Simulation summary

β-Si3N4(0001) functionalized with 6.0 NH2 and 6.0 NH per square nanometer, reaction N-GaMe2* + NH3 + NH3 → N-GaMe(NH2)* + CH4 + NH3 (co-reactant's ligand exchange; following N-H* + GaMe3 → N-GaMe2* + CH4; the grafted Ga is bonded to one N and one NH2 of the surface), simulation cell of area 1.50 nm² by rev-vdW-DF2//r2SCAN+rVV10 (remark: r2SCAN+rVV10 missed its lab check on barriers) → activation barrier (from the adsorbed state) 1.55 eV, transition-state energy (relative to the separated reactants) 0.75 eV, reverse barrier (from the adsorbed products) 1.73 eV
α-cristobalite SiO2(101) surface with 4.9 single silanol groups/nm², reaction O-Si(SiCl3)Cl2* + Me2NNH2 → O-Si(SiCl3)Cl(NHNMe2)* + HCl (co-reactant's ligand exchange; following O-H* + Si2Cl6 → O-Si(SiCl3)Cl2* + HCl; the grafted Si is bonded to one O of the surface; SiCl3 = trichlorosilyl), simulation cell of area 1.63 nm² by HSE06-D3(BJ)//r2SCAN+rVV10 (remark: r2SCAN+rVV10 missed its lab check on barriers; a higher saddle may lie on the way; no saddle was found) → activation barrier (from the adsorbed state) 0.92 eV
(01-12) surface of α-AlF3 at its hexacoordinate site, ligand transfer F* + SiCl(CH3)3 → Cl* + SiF(CH3)3, which hands Cl to a top Al atom (originally bonded to 6 F), cell area 1.92 nm² by r2SCAN+rVV10 (remark: this method missed its lab check on barriers; a higher saddle may lie on the way; a lower path may exist; the barrier may be largely the molecule's release from another site) → activation barrier (from the adsorbed state) 1.95 eV, transition-state energy (relative to the separated reactants) 0.80 eV, reverse barrier (from the adsorbed products) 1.58 eV
OH/H-terminated Si0.5Ge0.5(100) (OH on Si and H on Ge in each dimer, alternating sides of the row), etch step (*Ge)2(*GeH)Si(OH) + HF(g) + HF(g) → (*Ge)2(*GeH)SiF + HF(g) + H2O(g) (HF replacing OH, with a second HF as the proton's relay), Si center, neighbors before reaction O (1.66 Å), Ge (2.39 Å), Ge (2.39 Å) and Ge (2.46 Å), scission of the 1.66 Å bond, 1.22 nm² cell by HSE06-D3(BJ)//r2SCAN+rVV10 with a CCSD(T) cluster correction (remark: r2SCAN+rVV10 missed its lab check on barriers; one random arrangement of the alloy) → activation barrier (from the adsorbed state) 1.25 eV, overall barrier (largest rise from any state to a later one, desorption included) 1.25 eV
(2×1)-reconstructed Ge(100) surface with each dimer atom capped by a single H, etch step (*Ge)2(*GeH)Ge(OH) + H2O(g) + H2O(g) → (*Ge)2Ge(OH)2 + *GeH2 + H2O(g) (H2O breaking the Ge-Ge dimer bond, with a second H2O as the proton's relay), in-plane cell area of 1.28 nm² by rev-vdW-DF2//r2SCAN+rVV10 (remark: r2SCAN+rVV10 missed its lab check on barriers) → activation barrier (from the adsorbed state) 1.11 eV, transition-state energy (relative to the separated reactants) 0.21 eV, reverse barrier (from the adsorbed products) 0.73 eV
a-HfO2 slab with a surface OH concentration of 6.7 per nm², reaction O-Zr(C5H5)(NMe2)2* + H2O → O-Zr(C5H5)(NMe2)(OH)* + HNMe2 (co-reactant's ligand exchange; following O-H* + ZrCp(NMe2)3 → O-Zr(C5H5)(NMe2)2* + HNMe2; the grafted Zr is bonded to one O and one OH of the surface), simulation cell of area 1.19 nm² by HSE06-D3(BJ)//r2SCAN+rVV10 (remark: r2SCAN+rVV10 missed its lab check on barriers; one patch of a glass that a learned potential made) → activation barrier (from the adsorbed state) 0.60 eV, transition-state energy (relative to the separated reactants) -0.20 eV, reverse barrier (from an intermediate) 0.81 eV, overall barrier (largest rise from any state to a later one, desorption included) 0.61 eV
amorphous InGaZnO4 network, reaction Zn-O + NH3 → Zn-NH2 + H-O of one molecule with one Zn-O bond, reaction at the bond whose TS lies lowest of those examined by rev-vdW-DF2 on r2SCAN+rVV10 geometries (remark: barely checked against measurements; a learned potential made the glass; probably about 0.2 eV too low, to judge by coupled cluster on molecules; the search is unsure in glasses with a metal; the molecule may have easier ways to react; the attacked bond doesn't fully break; a higher saddle may lie on the way; includes the molecule's move from another atom, where it may react more easily) → activation barrier (from the molecule's lowest state beside the bond) 0.77 eV
4H-SiC(000-1) with every top-layer C atom bearing a single H, etch step (*Si)2CH2 → the surface without it + CH2(g) (CH2 leaving; once the site has reacted with 1 H2), cell area 0.98 nm² by r2SCAN+rVV10 (remark: this method missed its lab check on barriers; a spin crossing wasn't calculated; no saddle was found; on the hexagonally stacked one of this polytype's two terraces) → activation barrier 4.53 eV